Compound, Space group, Functional, Remark, Result
BeMn₂Se₂Te, P3m1, DFT (PBEsol), not the ground state, lowest optical phonon at the zone centre (negative if imaginary) 34.63 cm⁻¹
LaRhH₆, R-3m, DFT (PBEsol), without LO-TO splitting, highest zone-center phonon 1947 cm-1